Computed values

Within hybrid DFT (HSE06), interstitial Co diffusion in HfZrO₄ in Pc (an ordered alloy, path: the lowest for long-range travel along one line, charge 0) (remark: a rival form or path lies close; the supercell may bias an open shell's anisotropy; not checked against measurements) is found to have a lowest principal value of the saddle's elastic dipole less the ground state's orientation average (positive if it expands the crystal) of 2.4 eV, a middle principal value of the saddle's elastic dipole less the ground state's orientation average (positive if it expands the crystal) of 7.3 eV and a highest principal value of the saddle's elastic dipole less the ground state's orientation average (positive if it expands the crystal) of 13.7 eV.